Calculated properties

formula & symmetry & system & functional & result \\
\hline
MnCo2In & Fm-3m & on the lattice of MnCo2Al & DFT (PBEsol) & density of states within about 0.2 eV of the Fermi level 0.553 states/eV per atom; mean Fermi velocity 2.281 10⁵ m/s; spin polarisation near the Fermi level 71.14 %; shear modulus (Hill average) 109.9 GPa; Young's modulus (Hill average) 297.8 GPa; elastic constant C11 409.3 GPa \\
Hg1 Se2 & Fm-3m & - & DFT (PBEsol) & density of states within about 0.2 eV of the Fermi level 0.793 states/eV per atom; mean Fermi velocity 6.457 10⁵ m/s \\